DFT results

When trisilylamine adsorbed on hydroxylated monoclinic HfO2(-111), with 2.3 terminal OH and 2.3 bridging OH per nm² (non-dissociative adsorption, θ = 0.76 nm⁻²) is calculated with r²SCAN+rVV10, the deformation energy of the surface is 0.96 eV, the deformation energy of the adsorbate is 2.41 eV, the interaction energy of the deformed adsorbate and surface is -4.73 eV and the nonlocal dispersion term of the adsorption energy is -0.64 eV.